First-principles data

r²SCAN gives LaLuO3 (Pnma) a high-frequency dielectric constant ε∞ of 4.35, a min. optical phonon freq. (Γ point) of 75 cm^-1 and a top of the phonon spectrum at Γ with the LO–TO correction applied of 623 cm^-1.
HSE06 predicts that AgBi5Nb4O18 (Cm, #8) has a calculated energy band gap of 3.6 eV.
r2SCAN+rVV10 gives K2Sn2S3 (I213) a heat of formation of -0.9 eV atom⁻¹.
r²SCAN gives the (201) face of SrAuO2 (C2/m, #12) an E_surf of 0.8 J m-2.
r²SCAN gives the (103) face of NdCo9Ga4 (I4/mcm, #140) an E_surf of 1.8 J m-2.
HSE06 gives Cu2ZnSnTeSe3 (P1, #1) a calculated energy band gap of 0.8 eV.
r²SCAN gives the (100) face of orthorhombic Al2Mo3O12 a r²SCAN adsorption energy E_ads of molecularly adsorbed H2 of -0.07 eV.
RPBE gives the (11-20) face of PdAuIn2 (P-3m1, #164) a work function Φ of 4.0 eV.